We ran DFT-r2SCAN on a neutral indium antisite on the gallium site (site 3 of 4) in Ga4InNAs4 in Cm (calculated in a cell of 30 atoms) and found that its calculated gap between the highest occupied and lowest unoccupied levels is 0.000 eV.
When a lead-on-indium substitution in Ga2InAs3 in C222_1 (substituted fraction x = 1/4) is calculated with r2SCAN+rVV10 (remark: doubtful), the substitution energy E_sub is 1.45 eV.